Calculated properties

| formula | case | functional | remark | result |
|---|---|---|---|---|
| H loss from cyclo[C(CH2)CHCHCHCH]* to the surface, giving cyclo[C(CH)CHCHCHCH]* + H*, on Ir(111) | - | harmonic transition-state theory on optB88-vdW//rev-vdW-DF2 | the same calculation in rev-vdW-DF2 missed its lab check on barriers | log10 of the forward rate constant in s⁻¹ at 200 °C 1.4; log10 of the forward rate constant in s⁻¹ at 300 °C 3.4; log10 of the forward rate constant in s⁻¹ at 400 °C 4.9; log10 kb (s⁻¹ per site, unit coverages) at 300 °C 8.4; log₁₀ of the surface reaction probability per collision from the gas phase at 300 °C 0.0 |
| decomposition of surface-bound CCHCH2CHCCH2CH2CHO to surface-bound CCHCH2CCCH2CH2CHO and hydrogen adatom on Ru(0001) | - | harmonic transition-state theory on rev-vdW-DF2 | this method missed its lab check on barriers | log10 of the forward rate constant in s⁻¹ at 200 °C 12.5; log10 of the forward rate constant in s⁻¹ at 300 °C 12.7; log10 of the forward rate constant in s⁻¹ at 400 °C 12.8; log10 kb (s⁻¹ per site, unit coverages) at 300 °C 5.9 |
| decomposition of surface-bound CH3CH(CH)OH to surface-bound CH3CH(C)OH and hydrogen adatom on Co(0001) | - | harmonic transition-state theory on r2SCAN+rVV10//rev-vdW-DF2 | the same calculation in rev-vdW-DF2 missed its lab check on barriers | log10 of the forward rate constant in s⁻¹ at 200 °C 9.3; log10 of the forward rate constant in s⁻¹ at 300 °C 10.0; log10 of the forward rate constant in s⁻¹ at 400 °C 10.6; log10 kb (s⁻¹ per site, unit coverages) at 300 °C 7.8 |
| reaction cyclo[CCHCHCHCH]* → cyclo[CCCHCHCH]* + H* on Al-terminated Al3Ta(110) | - | harmonic transition-state theory on RPBE//rev-vdW-DF2 | - | log10 of the forward rate constant in s⁻¹ at 200 °C -0.5; log10 of the forward rate constant in s⁻¹ at 300 °C 1.9; log10 of the forward rate constant in s⁻¹ at 400 °C 3.6; log10 kb (s⁻¹ per site, unit coverages) at 300 °C 8.5 |
| reaction Zr(N(CH3)2)(Cp)* → Zr(Cp)* + N(CH3)2* on Si-terminated ZrSi2(021) (axes c < a < b) | - | harmonic transition-state theory on optB88-vdW//rev-vdW-DF2 | the same calculation in rev-vdW-DF2 missed its lab check on barriers | log10 of the forward rate constant in s⁻¹ at 200 °C 10.1; log10 of the forward rate constant in s⁻¹ at 300 °C 10.6; log10 of the forward rate constant in s⁻¹ at 400 °C 11.0; log10 kb (s⁻¹ per site, unit coverages) at 300 °C 4.5 |
| CH3N(CH3)CH2CHN(CH3)CH3* ⟶ CH3N(CH3)CHCHN(CH3)CH3* + H* at the Ni-terminated (100) facet of δ-phase Ni2Si (lattice constants b < a < c) | - | harmonic transition-state theory on RPBE//rev-vdW-DF2 | - | log10 of the forward rate constant in s⁻¹ at 200 °C 5.9; log10 of the forward rate constant in s⁻¹ at 300 °C 7.3; log10 of the forward rate constant in s⁻¹ at 400 °C 8.3; log10 kb (s⁻¹ per site, unit coverages) at 300 °C 6.1 |
| elementary step Al(CH3)3Br* → Al(CH3)2Br* + CH3* on Al-terminated γ-phase TiAl(110) | - | harmonic transition-state theory on rev-vdW-DF2 | this method missed its lab check on barriers | log10 of the forward rate constant in s⁻¹ at 200 °C 5.3; log10 of the forward rate constant in s⁻¹ at 300 °C 6.5; log10 of the forward rate constant in s⁻¹ at 400 °C 7.2; log10 kb (s⁻¹ per site, unit coverages) at 300 °C 2.3 |
| cleavage of chlorine from surface-bound TiCl2, with TiCl and Cl both staying adsorbed, on Al3Ti(110) terminated by aluminum | - | harmonic transition-state theory on RPBE//rev-vdW-DF2 | - | log10 of the forward rate constant in s⁻¹ at 200 °C 5.9; log10 of the forward rate constant in s⁻¹ at 300 °C 7.2; log10 of the forward rate constant in s⁻¹ at 400 °C 8.0; log10 kb (s⁻¹ per site, unit coverages) at 300 °C 10.4 |
| dissociation step N2H4(ad) → 2 NH2(ad) on Rh(111) initially covered with 1.3 × 10¹⁴ acac per cm² | 1.57 nm² cell, acac: acetylacetonate | harmonic transition-state theory on rev-vdW-DF2 | this method missed its lab check on clean surfaces' barriers | log10 of the forward rate constant in s⁻¹ at 200 °C 9.1; log10 of the forward rate constant in s⁻¹ at 300 °C 9.9; log10 of the forward rate constant in s⁻¹ at 400 °C 10.4; log10 kb (s⁻¹ per site, unit coverages) at 300 °C -0.7 |
| the reaction NiI2* → NiI* + I* on Al/Ni-terminated NiAl(110) | - | harmonic transition-state theory on optB88-vdW//rev-vdW-DF2 | the same calculation in rev-vdW-DF2 missed its lab check on barriers | log10 of the forward rate constant in s⁻¹ at 200 °C 8.2; log10 of the forward rate constant in s⁻¹ at 300 °C 9.0; log10 of the forward rate constant in s⁻¹ at 400 °C 9.5; log10 kb (s⁻¹ per site, unit coverages) at 300 °C 11.2 |
| decomposition of surface-bound C2H5 to surface-bound CH3CH and hydrogen adatom on Pt(111) | - | harmonic transition-state theory on r2SCAN+rVV10//rev-vdW-DF2 | the same calculation in rev-vdW-DF2 missed its lab check on barriers | log10 of the forward rate constant in s⁻¹ at 200 °C 6.9; log10 of the forward rate constant in s⁻¹ at 300 °C 7.9; log10 of the forward rate constant in s⁻¹ at 400 °C 8.6; log10 kb (s⁻¹ per site, unit coverages) at 300 °C 6.0 |
| formation of dmap* and SiH3* from SiH3OCH(CH2N(CH3)2)(CH3)* on the NiSi(111) surface terminated by Ni and Si | dmap: 1-dimethylamino-2-propoxide | harmonic transition-state theory on rev-vdW-DF2 | this method missed its lab check on barriers; the path may rise further; it probably has a faster way to split; only an estimate, as no saddle converged | log10 of the forward rate constant in s⁻¹ at 200 °C 6.1; log10 of the forward rate constant in s⁻¹ at 300 °C 7.0; log10 of the forward rate constant in s⁻¹ at 400 °C 7.6; log10 kb (s⁻¹ per site, unit coverages) at 300 °C -3.3; log₁₀ of the surface reaction probability per collision from the gas phase at 300 °C -1.7 |
| decomposition of surface-bound CH3CH(CH3)NC(CH3)NC(CH3)CH3 to surface-bound CH3CH(CH3)NC(CH3)NC(CH2)CH3 and hydrogen adatom on Cu(111) | - | harmonic transition-state theory on optB88-vdW//rev-vdW-DF2 | the same calculation in rev-vdW-DF2 missed its lab check on barriers | log10 of the forward rate constant in s⁻¹ at 200 °C 9.0; log10 of the forward rate constant in s⁻¹ at 300 °C 9.9; log10 of the forward rate constant in s⁻¹ at 400 °C 10.6; log10 kb (s⁻¹ per site, unit coverages) at 300 °C 7.8; log₁₀ of the surface reaction probability per collision from the gas phase at 300 °C -0.7 |
| cleavage of iodine from surface-bound SiH2I2, with SiH2I and I both staying adsorbed, on TaSi2(10-12) terminated by silicon | - | harmonic transition-state theory on r2SCAN+rVV10//rev-vdW-DF2 | the same calculation in rev-vdW-DF2 missed its lab check on barriers; it probably has a faster way to split | log10 of the forward rate constant in s⁻¹ at 200 °C 11.6; log10 of the forward rate constant in s⁻¹ at 300 °C 11.6; log10 of the forward rate constant in s⁻¹ at 400 °C 11.7; log₁₀ of the surface reaction probability per collision from the gas phase at 300 °C 0.0 |
| AlH(CH3)Cl(a) → AlHCl(a) + CH3(a) at the Al-terminated RuAl(100) surface | - | harmonic transition-state theory on RPBE//rev-vdW-DF2 | - | log10 of the forward rate constant in s⁻¹ at 200 °C 0.5; log10 of the forward rate constant in s⁻¹ at 300 °C 2.7; log10 of the forward rate constant in s⁻¹ at 400 °C 4.2; log10 kb (s⁻¹ per site, unit coverages) at 300 °C 6.1; log₁₀ of the surface reaction probability per collision from the gas phase at 300 °C -1.9 |
| H2O(a) → OH(a) + H(a) on the Si-terminated (112) face of the tetragonal polymorph of WSi2 | - | harmonic transition-state theory on r2SCAN+rVV10//rev-vdW-DF2 | the same calculation in rev-vdW-DF2 missed its lab check on barriers | log10 of the forward rate constant in s⁻¹ at 200 °C 9.0; log10 of the forward rate constant in s⁻¹ at 300 °C 9.5; log10 of the forward rate constant in s⁻¹ at 400 °C 9.8; log10 kb (s⁻¹ per site, unit coverages) at 300 °C -4.9; log₁₀ of the surface reaction probability per collision from the gas phase at 300 °C -1.0 |